Formula; Symmetry; Method; Elastic stiffness constant C44 [GPa]; Poisson's ratio νH in the Hill approximation; Polycrystalline longitudinal sound velocity [km s⁻¹]; Transverse sound velocity vt of the polycrystalline aggregate [km s⁻¹]; θD^el [K]
Be3ZnSe4; P-43m; r2SCAN; 59.21; 0.242; 5.505; 3.209; 400.4
MoNbSi2; R-3m, #166; PET-OMat-S (machine-learned potential); 97.94; 0.371; 5.584; 2.526; 334.0